Q: What does LDA give for WSSe bilayer on the AbA BcB-to-AbA CaC sliding path, upper layer S-W-Se and lower layer Se-W-S (bottom to top) (under -2% biaxial strain, stacking listed bottom to top, anions in uppercase) (remark: not checked against measurements; the LDA lacks long-range dispersion)?
A: The Eb is 12.45 meV/Å².

Task: estimate the rev-vdW-DF2 result for monolayer GaS on a polar monolayer of CuGaP2Se6 (√3×√3 on 1×1 cells, rotated by 30°, the polar layer strained to fit, the polar layer's dipole towards GaS, which lies on its side with the Cu) (remark: not checked against measurements; sensitive to the choice of valence shells).
Answer: Eb 17.86 meV/Å² and interlayer distance between facing atomic planes 3.180 angstrom

Q: What does optB86b-vdW give for monolayer HfS2 on a polar monolayer of CuInP2Se6 (√3×√3 on 1×1 cells, rotated by 30°, the polar layer strained to fit, the polar layer's dipole away from HfS2, which lies on its side without the Cu) (remark: not checked against measurements; sensitive to the choice of valence shells)?
A: The Eb is 22.10 meV/Å² and the interlayer distance between facing atomic planes is 3.080 angstrom.

Q: What does rev-vdW-DF2 give for PtSSe on SnS₂ with the Se plane at the interface (Se-Pt-S upward), sliding from AbC AbC to AbC BcA stacking (atomic planes listed from the bottom, A/B/C for anions, layers strained to share one in-plane unit cell) (remark: not checked against measurements; sensitive to the choice of valence shells)?
A: The interlayer binding energy (in AbC BcA stacking) is 18.73 meV/Å², the interlayer sliding barrier out of the AbC BcA stacking is 22.81 meV per unit cell, the sliding barrier per area (out of AbC BcA stacking) is 1.976 meV/Å², the ΔE_slide out of AbC AbC stacking is 19.15 meV per unit cell and the peak interlayer shear stress (out of AbC BcA stacking) is 449 MPa.

Q: What does optB86b-vdW give for a 4-layer stack of MoSi2N4 in AbBcBbA BcCaCcB CaAbAaC AbBcBbA stacking (stacking notation starts at the bottom, capitals mark anions) (remark: not checked against measurements; this method probably binds layers somewhat too strongly)?
A: The interlayer binding energy per unit area per interface is 26.88 meV/Å².

Q: What does rev-vdW-DF2 give for a monolayer of ZrS₂ atop a polar In₂Te₃ monolayer isostructural with α-In₂Se₃ (30°-twisted 2×2-on-√3×√3 heterostructure, misfit strain in the polar layer, its tetrahedral side in contact, its dipole directed toward ZrS₂) (remark: not checked against measurements; rough, as the gap is nearly or fully closed; sensitive to the choice of valence shells)?
A: The Eb is 16.29 meV/Å² and the interlayer distance between facing atomic planes is 3.290 angstrom.

Task: estimate the optB86b-vdW result for a 4-layer InSe slab in the AbbA/BccB/CbbC/BccB stacking order (stacking notation starts at the bottom, capitals mark anions) (remark: not checked against measurements; sensitive to the choice of valence shells).
Answer: interlayer binding energy per unit area per interface 18.61 meV/Å²